First-principles data

SiC [P63mc], S on C's site at the C core of the Frank partial of vacancy type, 4H polytype, Burgers vector 1/4[0001], line along ⟨11-20⟩, fault plane (0001), lowest core structure found, one defect per 12.3 Å of line by r²SCAN -> nearest-neighbor distance of S at the dislocation core, charge state +1 1.82 angstrom, Löwdin atomic charge of S at the dislocation core (defect charge state +1) 0.20 e, Hirshfeld magnetic moment of S at the dislocation core in charge state +1 0.03 μB, distance from the dislocation core center to the most stable site, q = +1 1.6 angstrom, Voronoi excess volume, before segregation, of its most favourable core site at charge +1 -0.4 %
amorphous In-Zn-O with In:Zn = 5:1, O atom (bonded to 4 In; 3.13 Å from the defect) at an O vacancy holding one H (charge +1; as H on metal; the missing O was bonded to 3 In and 1 Zn; nearest metals In at 2.1 Å, In at 2.2 Å, In at 2.6 Å, Zn at 3.3 Å and In at 3.4 Å) by r²SCAN (remark: not checked against measurements; a learned potential made the glass; without the cell's charged background, about 0.2 eV higher per unit of positive charge; with the core hole its sign may differ) -> initial-state O 1s core-level binding energy shift relative to the O average in the defect-free film -0.26 eV, initial-state contribution to the O 1s binding energy shift, referenced to the same atom with no defect present 0.13 eV
amorphous 2:3:1 indium-gallium-zinc oxide, O atom (bonded to 2 Ga and 1 Zn; 3.08 Å from the defect) at an O vacancy holding one H (charge -1; as H on metal; the missing O was bonded to 1 In, 2 Ga and 1 Zn; nearest metals Ga at 1.6 Å, Ga at 1.8 Å, Zn at 2.5 Å, In at 2.8 Å and Ga at 3.3 Å) by HSE06 on r2SCAN geometries (remark: such values missed their lab check; a learned potential made the glass; metals trap two of the electrons, and in HSE06 such forms are almost never as stable as charge +1) -> C_Q(¹⁷O) 5.19 MHz
ordered Mg0.125Zn0.875Se [F-43m], K_Mg, ordered phase of the alloy by r2SCAN with HSE06 band edges + a polaron self-interaction correction (remark: the host's gap may be too narrow; this method missed its lab check) -> (0/-1) thermodynamic transition level above the valence band edge 0.97 eV, (0/-1) thermodynamic transition level below the conduction band edge 1.53 eV
alpha-quartz SiO2, Vac_O-H_i pair, spin state with total moment 0 μB for defect charge +1 and 1 μB for defect charge 0 by r²SCAN (remark: one charge is never the lowest (negative U); such energies were too low in their lab check) -> E_abs for electron photoemission to the conduction band from q = 0 (vertical) 5.12 eV, vertical emission energy for radiative hole capture at charge state 0 1.49 eV
gas-phase dissociation CoCp(C2Me2)⁻ → Co(C2Me2) + Cp⁻, C2Me2: 2-butyne by ωB97M-V//ωB97X-D3(BJ) (remark: not checked against measurements; a ground state's spin is unsure) -> dissociation energy (T = 0 K) 2.98 eV
ScAl [Pm-3m], Mo in solid solution, Δμ_i ≤ 0 and vacancy E_f ≥ 0 as the only bounds on the rich limits, no limits from other compounds by r²SCAN (remark: this method missed its lab check; this route is in doubt) -> Sc-rich equilibrium activation enthalpy of diffusion via V_Sc, with its most stable site as the zero of energy 5.31 eV, activation energy for Al-vacancy-mediated diffusion at equilibrium under Sc-rich conditions, referenced to the most stable site 3.52 eV, activation energy for Sc-vacancy-mediated diffusion at equilibrium under Al-rich conditions, referenced to the most stable site 2.35 eV, Al-rich equilibrium activation enthalpy of diffusion via V_Al, with its most stable site as the zero of energy 4.51 eV
HfO2 [Pca21], Si on Hf's site next to interstitial H, charge 0, spin 1/2, about C1 symmetry, nucleus: O with 1 Si at 1.64 Å and 2 Hf at 2.19 to 2.21 Å, 1.64 Å from the atom with the most spin by r2SCAN on HSE06 geometries (remark: this charge is never the stable one; the electron may be partly the host's own; in a test radical the isotropic part was over 25% off the all-electron value) -> isotropic hyperfine interaction with the oxygen-17 nucleus -60.4 MHz, ¹⁷O anisotropic HFCC A_aniso (A∥ = A_iso + 2A_aniso) -12.8 MHz
HfSiO4 [I41/amd], Mn_Hf, charge 0, spin 3/2, about C2v symmetry, nucleus: Hf with 8 O at 2.09 to 2.27 Å, 3.47 Å from the atom with the most spin, mean of 2 alike by DD-PBE0 on HSE06 geometries (remark: hardly checked against measurements for such a metal; the isotropic part lacks core polarization) -> Hf-177 isotropic HFCC 2.41 MHz, dipolar ¹⁷⁷Hf hyperfine coupling constant T (A∥ = a_iso + 2T) 0.21 MHz
otherwise clean Si(111)-2×2 with adatoms, reaction F* + H* → HF(g) (recombinative desorption) at an adatom and the nearest rest atom (Si-F and Ge-H), 1.54 nm² cell by transition-state theory on rev-vdW-DF2//r2SCAN+rVV10 (remark: r2SCAN+rVV10 missed its lab check on barriers) -> log10 of the rate constant in s⁻¹ at 400 °C -2.6, log10 of the rate constant in s⁻¹ at 600 °C 1.1, log10 of the rate constant in s⁻¹ at 800 °C 3.4, log10 of the rate constant in s⁻¹ at 1000 °C 5.0
Co(CH2CHCH2)(CO)3* → Co(CH2CHCH)(CO)3* + H* on Co/Si-terminated CoSi(100) with 2.6 preadsorbed CH2CHCH2 per nm², slab area 1.56 × 10⁻¹⁴ cm² per cell by harmonic transition-state theory on rev-vdW-DF2 (remark: this method missed its lab check on clean surfaces' barriers; may be too fast, as any rise to the separated fragments isn't counted) -> log10 k_f(200 °C) in s⁻¹ 8.2, log10 k_f(300 °C) in s⁻¹ 9.3, log10 k_f(400 °C) in s⁻¹ 10.1
NiSi [Pnma], defect pair formed by two off-centre C-on-Ni substitutionals, MnP structure type, 96-site cell, pair separation 2.78 Å (site separation 2.65 Å), no common host neighbour, one C with 3 Si and 1 Ni neighbours, the other C with 4 Si neighbours by r²SCAN -> relaxation volume difference ΔΩ_rel (pair minus sum of isolated defects) 1.3 Å3, maximum host-atom displacement 0.72 angstrom, lower of the 2 different partial charges on carbon from Bader analysis -2.62 e, higher of the 2 different partial charges on carbon from Bader analysis -2.33 e, minimum C–Si separation (smallest of its 2 different values) 1.83 angstrom, nearest-neighbor C–Si distance (larger of 2 distinct values) 1.85 angstrom
amorphous SiOCN network in which 11% of the atoms are hydrogen (simulation cell Si40O40N18C10H14), reaction Si-O + HCl → Si-Cl + H-O of one molecule with one Si-O bond, one bond chosen as representative, 1.62 Å long, coordination 3 O + 1 N at the attacked Si and 2 Si at the leaving O, angle at that O 120° by rev-vdW-DF2 on r2SCAN+rVV10 geometries (remark: not checked against measurements; the glass is a bond-switching model) -> relative energy ΔE of the reactant complex (free gas + empty glass = 0) -0.14 eV
NiSi2 [Fm-3m], Rh_Ni by r²SCAN -> Bader charge on Rh -1.59 e, atomic magnetic moment of rhodium 0 μB, closest Rh-Si contact 2.41 angstrom
an S vacancy with added H near the interface of amorphous SiO2 on monolayer MoS2, 1.5 Å into the monolayer MoS2 from interface 1 by HSE06+D3(BJ) (remark: one site in one model; a nearby site is lower; a lower state of another sort isn't counted; includes a wider rearrangement of the stack; not checked against measurements) -> H binding energy at fixed charge state q = -2 (free-atom reference, positive = bound) 2.51 eV
aqueous-phase reaction in which the HO2⁻ anion oxidizes the Si-H bond of a Si(SiH3)3-H cluster used to model silicon, multistep oxidation pathway, [etchant] = 1 M, without additional explicit water by PBE0-D3(BJ)/SMD//B3LYP-D4 (remark: this method missed its lab check; no saddle was found, so a constrained structure stands in for it; in ωB97M-V/SMD it lies below a neighboring minimum, so is no barrier from that side; with so few waters the separated reactants lie too high, so the etchant seems too reactive) -> G(TS1) − G(separated reactants) for Si–O formation at 25 °C 25.6 kJ mol⁻¹
reaction Co(tmeda)Cl2(g) + CH3CH2OH(g) → Co(s) + tmeda(g) + CH3CHO(g) + 2 HCl(g), tmeda: tetramethylethylenediamine by ωB97M-V with measured sublimation enthalpies (remark: this method missed its lab check) -> Δ_rH(298 K) 2.07 eV
reaction Ni(CH2CHCH2)(Cp)* → Ni(CH2CHCH)(Cp)* + H* on Ni-terminated δ-Ni2Si(100) (axes b < a < c) precovered with 22.9 Ni per nm², slab area 1.05 × 10⁻¹⁴ cm² per cell by r2SCAN+rVV10//rev-vdW-DF2 (remark: the same calculation in rev-vdW-DF2 missed its lab check on clean surfaces' barriers; may include the slab's own magnetism; an adsorbate's ring lies on the surface, and has nearly left its metal; an adsorbed state may be short-lived; the barrier may be too high, as the path starts above the reactants' lowest state; the program warned about an electronic state) -> activation barrier relative to the adsorbed reactant 0.40 eV
Ge4Se3S [P-1], interstitial Mg, an ordered alloy by DD-RSH-CAM (remark: the guest may have taken a host atom's site) -> minimum Mg–S interatomic distance in charge state 0 2.38 angstrom
monolayer MoS2 with 5.7 O per nm² added, recoil ejection of S from the surface, kick along the outward normal to the S atom, which has 2 S-Mo and 1 S-S bonds to the surface and lies 4.55 Å below the highest atom, 1.40 nm² cell at 0 K, one trajectory after a recoil of 6.802 eV by r2SCAN molecular dynamics -> local moment μ_S (within atomic spheres, t = 96.85 fs) 1.18 μB, local moment μ_S (within atomic spheres, t = 117.7 fs) 1.18 μB, local moment μ_S (within atomic spheres, t = 138.7 fs) 1.16 μB
reaction MoCp(CO)2(NO)* → MoCp(CO)2* + NO* on Mo(321) precovered with 1.8 (Cp) per nm², slab area 1.67 × 10⁻¹⁴ cm² per cell by r2SCAN+rVV10//rev-vdW-DF2 (remark: the same calculation in rev-vdW-DF2 missed its lab check on clean surfaces' barriers; the saddle has no imaginary mode on a rigid slab) -> saddle-point energy with respect to the gaseous reactant -5.35 eV
extra Ge atom in organosilicate low-k glass (SiCOH) with one methyl group bonded to each Si, charge state q = +2, lowest-energy site per supercell, averaged over supercells by r²SCAN (remark: the glass is a bond-switching model) -> Bader charge of Ge 1.50 e, net spin magnetization 0.0 μB
clean (-111) surface of monoclinic ZrO2, ordered monolayer of the amine C6H7N (R-NH2 → RNH2*, R = phenyl), 4.51 molecules/nm², 2 per cell by rev-vdW-DF2 -> avg. no. of bonds to substrate 1 per molecule, avg. bond length, adsorbate N to substrate Zr 2.49 angstrom
CH3CH2I* dissociation to CH2CH2I* + H* on C2H5/Ru(0001) with 4.9 C2H5 species/nm², slab area 1.02 × 10⁻¹⁴ cm² per cell by RPBE//rev-vdW-DF2 (remark: the layer has a lower arrangement that the search missed; the barrier may be too high, as the path starts above the reactants' lowest state; the search may have missed a lower arrangement of the layer; the clean surface's value is doubtful) -> change in apparent activation energy relative to the clean surface, both measured from the gas phase 2.29 eV
amorphous In-Ga-O with In:Ga = 3:1, Ga atom (bonded to 4 O; 2.34 Å from the defect) at interstitial H (charge -1; as a hydroxyl; nearest metals Ga at 2.3 Å, In at 2.6 Å, In at 2.8 Å, Ga at 3.0 Å and In at 3.3 Å) by r²SCAN (remark: not checked against measurements; a learned potential made the glass; the structure isn't a minimum in HSE06; it may ionize in a larger cell; metals trap two of the electrons, and in HSE06 such forms are almost never as stable as charge +1; includes a lasting rearrangement of the glass; without the cell's charged background, about 0.2 eV higher per unit of positive charge; with the core hole its sign may differ) -> initial-state Ga 1s core-level binding energy shift relative to the Ga average in the defect-free film -0.03 eV, initial-state contribution to the Ga 1s binding energy shift, referenced to the same atom with no defect present 0.09 eV
Ga2O3 in the amorphous state, O atom (of a hydroxyl; neighbours Ga at 1.88 Å (which has 4 O), Ga at 1.96 Å (6 O); H at 0.978 Å; 0.98 Å from the defect) at interstitial H (charge +1; as a hydroxyl; nearest metals Ga at 2.4 Å, Ga at 2.5 Å, Ga at 2.5 Å, Ga at 2.6 Å and Ga at 3.0 Å), 1 eV smearing, energy calibration from the experimental ZnO peak position by r2SCAN with a full core hole (remark: not checked against measurements; a learned potential made the glass) -> maximum cross-section σ_max of the 1st of 2 O K-edge absorption peaks 1.43 Mb, O K-edge XAS peak cross-section (peak 2 of 2) 1.00 Mb
alpha-Al2O3 [R-3c], C on Al's site next to a vacancy of O, net spin 1 μB at charge +2 and 0 μB at charge +1 by DD-r2SCAN (remark: one charge is never the lowest (negative U)) -> mass-weighted structural difference ΔQ = (Σ m_i ΔR_i²)^½ between charge states +2 and +1 4.75 amu^½ Å, maximum ionic displacement between the +2 and +1 charge states 1.04 angstrom
β-phase Si3N4 (0001) surface with areal densities of 6.0 NH2/nm² and 6.0 NH/nm², gain peak (mostly the antisymmetric C-H stretch of CH3 bonded to N) in the infrared difference spectrum (after less before, reacting groups only, field normal to the surface, 20 cm-1 line width) of the step N-Hf(NH2)(NMe2)2* + NH3 → N-Hf(NH2)2(NMe2)* + HNMe2 (earlier: Hf(NMe2)4 binds at N-H and loses NMe2 as HNMe2, then NH3 replaces the grafted group's NMe2 with NH2, releasing HNMe2), computational cell 1.5 nm² in area by r2SCAN+rVV10 (remark: such values missed their lab check in r2SCAN+rVV10; the product may have lower forms) -> wave number (harmonic) 2944 cm^-1
amorphous 3:2:1 indium-gallium-zinc oxide, Ga atom (bonded to 5 O; 3.83 Å from the defect) at interstitial H (charge +1; as a hydroxyl; nearest metals Ga at 2.2 Å, Ga at 2.4 Å, Zn at 2.5 Å, In at 3.0 Å and In at 3.0 Å) by HSE06 on r2SCAN geometries (remark: such values missed their lab check; a learned potential made the glass) -> ⁷¹Ga C_Q -10.9 MHz
bimolecular gas-phase exchange WH3Cl3 + SiH4 → WH4Cl2 + SiH3Cl by PW6B95-D3(BJ)//ωB97X-D3(BJ) (remark: not checked against measurements) -> enthalpy of reaction at 298 K 24.7 kJ mol⁻¹
zinc-blende GaAs, Li_Ga, charge -2, Td symmetry, local vibrational mode: the only one, 3-fold degenerate by r²SCAN -> wave number within the harmonic approximation 450 cm^-1, ω_harm (64-site cell, 1 k-point) 451 cm^-1, harmonic mode frequency ω (defect Li as ⁶Li instead of ⁷Li) 484 cm^-1
surface-hydroxylated bixbyite-structured In2O3(111) bearing 3.4 bridge-bonded OH per nm², C atom (in C2H3O2; bonded to 2 O and C) of reacted acetic acid (split into C2H3O2 (on In) and H (on O)), coverage 0.56 × 10¹⁴ cm⁻² by PBEsol ΔSCF on r2SCAN+rVV10 geometries (remark: not checked against measurements; other products may be lower; less sure, as electrons probably drifted into a level that the hole pulls down) -> BE(C 1s) − BE(C 1s, C bonded to 2 O and C in AcOH gas) -2.29 eV